Computed values

- Sr2CrO3 [Immm]: r2SCAN+U D_calc 5.13 g/cm³
- NaTcO(PO4) [C2/c]: r²SCAN net magnetization 0.00 μB/atom
- orthorhombic SrPbZr₂S₆ [Pmc2₁]: r2SCAN with spin-orbit coupling r²SCAN spin-splitting energy ΔE at the VBM 9 meV, conduction-band-edge spin splitting calculated with r²SCAN 0.000 meV, r²SCAN conduction-band-edge Rashba constant 0.03 eV Å, valley splitting energy at the top of the valence band with the r2SCAN meta-GGA 9 meV
- monoclinic Y₃CI₃ [C2/m]: r²SCAN net magnetization 0.13 μB/atom
- cubic Pt₂CuSi [Fm3̄m]: r²SCAN computed energy band gap 0.00 eV
- hexagonal BiAu₃S₃ [P6₃]: r2SCAN+D4 D_calc 9.03 g/cm³, E_compound − E_competing phases 192 meV per atom
- Li2PbS3 [Cmc21]: r2SCAN+rVV10 average volume per atom 22.7 A^3/atom
- rhombohedral Be₅B₁₂ [R3m]: r2SCANh enthalpy of formation 0.14 eV atom⁻¹
- orthorhombic CdVO₃ [Pnma]: PBE D_calc 5.02 g/cm³, E_compound − E_competing phases 54 meV per atom, cohesive energy 4.97 eV atom⁻¹
- orthorhombic LaScS₃ [Pnma]: r2SCANh enthalpy of formation -2.45 eV atom⁻¹
- hexagonal YPtAl [P6̄2m]: r²SCAN computed energy band gap 0.00 eV
- triclinic K₃Fe₄(PO₄)₄ [P1]: r²SCAN (remark: the magnetic order is undecided) largest local moment 3.52 μB, μ_0M 0.23 T, magnitude of the spin polarization at the Fermi level 34 %, energy advantage of parallel spin alignment over the best alternative arrangement -1 meV per magnetic atom
- rhombohedral MgNi(CN)₂ [R3̄m]: HSE06 computed energy band gap 0.00 eV
- rhombohedral LiAgLu₂Te₄ [R3m]: HSE06 enthalpy of formation -1.24 eV atom⁻¹
- monoclinic LiCrCl₄ [P2/c]: PBE net magnetization 0.00 μB/atom
- tetragonal Mn₂Fe₂Al [I4/mmm]: r²SCAN largest local moment 3.40 μB, μ_0M 0.00 T, magnitude of the spin polarization at the Fermi level 0.0 %, energy advantage of parallel spin alignment over the best alternative arrangement -131 meV per magnetic atom